Calculated properties

## clean rhenium (0001) surface, reaction WCl5 → WCl4* + Cl* (dissociative adsorption), 1.05 nm² surface cell
r2SCAN+rVV10 results
remark: this method missed its lab check on barriers; a barrierless path may exist; a lower path may exist
activation barrier from the adsorbed state: 0.03 eV
transition-state energy relative to the separated reactants: -5.00 eV
activation energy for the back reaction: 0.13 eV

## α-cristobalite SiO₂(101) with a single-silanol surface concentration of 4.9 × 10¹⁴ cm⁻², reaction O-Ge(OEt)3* + H2O → O-Ge(OH)(OEt)2* + EtOH (co-reactant's ligand exchange; following O-H* + Ge(OEt)4 → O-Ge(OEt)3* + EtOH; the grafted Ge is bonded to one O of the surface), 1.63 nm² supercell
HSE06-D3(BJ)//r2SCAN+rVV10 with a ωB97M-V cluster correction results
remark: r2SCAN+rVV10 missed its lab check on barriers; a higher saddle may lie on the way
Ea (from the adsorbed state): 1.06 eV
transition-state energy relative to the separated reactants: 0.32 eV
reverse activation barrier Ea,r with respect to the adsorbed products: 0.82 eV
maximum rise in energy from any state to a later one on the full reaction and desorption profile: 1.10 eV

## hydroxylated TiO₂ (anatase) (001), 4.7 terminal OH/nm^2, reaction OH* + AcOH → OAc* + H2O (surface group's replacement), 1.28 nm² surface cell
RPBE//r2SCAN+rVV10 results
remark: not checked against measurements; a higher saddle may lie on the way; the saddle covers only a later part of the step
activation barrier from the adsorbed state: 0.71 eV
transition-state energy relative to the separated reactants: 0.41 eV
maximum uphill energy along the full pathway through desorption, from any state to any later one: 0.84 eV

## GaN(0001), with OH on three in four of the top Ga atoms and H₂O on the rest, reaction O-H* + Ti(NMe2)4 → O-Ti(NMe2)3* + HNMe2 (first ligand exchange), 1.05 nm² surface cell
ωB97M-V//r2SCAN+rVV10 results
remark: r2SCAN+rVV10 missed its lab check on barriers; a higher saddle may lie on the way; other bonds change too; the polar slab has an unscreened field; the saddle covers only a later part of the step; the saddle may be that of another motion
Ea from the start of the path: 0.06 eV
transition-state energy relative to the separated reactants: -1.07 eV